Calculated properties

crystal & space group & case & theory & result & experiment \\
\hline
BaBi2F8 & P1 & - & PBE & density 6.58 g/cm³; cohesive energy 4.28 eV/atom & - \\
xifengite (Fe$_5$Si$_3$) & - & - & r²SCAN & density 6.61 g/cm³; energy above competing phases -2 meV/atom; cohesive energy 4.91 eV/atom; states at Fermi level 0.56 per eV per atom & density 6.55 g/cm³ (hexagonal) \\
Li$_2$ZrS$_3$ & P2$_1$/m & - & PBE & density 3.05 g/cm³; energy above competing phases 17 meV/atom; cohesive energy 4.60 eV/atom & - \\
Y$_2$BiSb & R$\bar{3}$m & - & r²SCAN & density 6.87 g/cm³; energy above competing phases 1 meV/atom; cohesive energy 4.53 eV/atom; states at Fermi level 0.11 per eV per atom & - \\
ordered Na$_{0.5}$Li$_{0.5}$BF$_4$ & P$\bar{3}$m1 & - & PBE & density 2.29 g/cm³; energy above competing phases 20 meV/atom; cohesive energy 4.98 eV/atom & - \\
CuZn$_2$AlTe$_4$ & I$\bar{4}$2m & - & r²SCAN & density 5.43 g/cm³; energy above competing phases 0 meV/atom; cohesive energy 2.94 eV/atom & - \\
tantalum dioxide (TaO$_2$) & I4/mcm & treated as non-magnetic & PBE & density 11.58 g/cm³; cohesive energy 6.94 eV/atom; states at Fermi level 0.14 per eV per atom & TaO2 (phase not stated): density 10 g/cm³ (tetragonal) \\
GePO2F5 & I2_12_12_1 & - & r²SCAN & density 2.73 g/cm³; energy above competing phases -11 meV/atom; cohesive energy 4.44 eV/atom & - \\
Cu$_2$Co$_7$O$_9$ & C2/m & - & r2SCAN+U & density 6.45 g/cm³; energy above competing phases 43 meV/atom & - \\
BaCu$_2$O$_4$ & Fmmm & - & r²SCAN & density 4.98 g/cm³; cohesive energy 4.47 eV/atom & - \\
Cs2PdI5 & P4/mmm & - & r2SCAN+rVV10 & density 4.69 g/cm³; energy above competing phases 13 meV/atom; cohesive energy 2.68 eV/atom; states at Fermi level 0.13 per eV per atom & - \\
CrRe2O6 & P42/mnm & - & r²SCAN & density 9.22 g/cm³; cohesive energy 5.81 eV/atom; states at Fermi level 0.15 per eV per atom & - \\
potassium azide (KN$_3$) & C2/m & - & r²SCAN & density 2.01 g/cm³; cohesive energy 3.97 eV/atom & KN3 (I4/mcm): density 2.038 g/cm³ \\
CaO$_6$ & Fddd & - & r²SCAN & density 2.72 g/cm³; cohesive energy 3.48 eV/atom & - \\
cobalt phosphosulfide (CoPS) & P2$_1$3 & - & PBE & density 5.10 g/cm³; energy above competing phases 12 meV/atom; cohesive energy 4.43 eV/atom & CoPS (pyrite-type derivative): density 5.08 g/cm³ (298 K, tetragonal, X-ray density) \\
CsCoO$_2$ & C2/c & - & r2SCAN+U & density 4.56 g/cm³; energy above competing phases 97 meV/atom & - \\
CsSnBrCl$_2$ & P4/mbm & - & r2SCAN+rVV10 & density 3.88 g/cm³; energy above competing phases 14 meV/atom; cohesive energy 3.26 eV/atom & - \\
RbMnCrF$_6$ & F$\bar{4}$3m & - & r2SCAN+U & density 3.83 g/cm³ & RbMnCrF6 (cubic, Fd-3m): density 3.768 g/cm³ (X-ray density) \\
OsI3 (osmium iodide) & Pmmn & - & r2SCAN+rVV10 & density 7.11 g/cm³; cohesive energy 3.13 eV/atom & - \\
ordered TlIn$_{0.5}$Ga$_{0.5}$Te$_2$ & I$\bar{4}$2m & - & r2SCAN+rVV10 & density 7.18 g/cm³; energy above competing phases 2 meV/atom & - \\
gallium(II) sulfide (GaS) & C2/m & - & r2SCAN+D4 & density 3.87 g/cm³; energy above competing phases 35 meV/atom & GaS (P63/mmc): density 3.86 g/cm³ (298 K) \\
Y4Rh4Si7 & Imm2 & - & r²SCAN & density 5.92 g/cm³; energy above competing phases 52 meV/atom; cohesive energy 5.75 eV/atom; states at Fermi level 0.35 per eV per atom & - \\
LiAuS$_2$ & P$\bar{1}$ & - & r²SCAN & density 5.74 g/cm³; energy above competing phases 91 meV/atom; cohesive energy 3.27 eV/atom & - \\
RuP4 & P-1 & - & r²SCAN & density 4.76 g/cm³; energy above competing phases 7 meV/atom; cohesive energy 4.49 eV/atom & RuP4 (r (CdP4 type), P21/c): density 4.86 g/cm³ (298 K, X-ray density) \\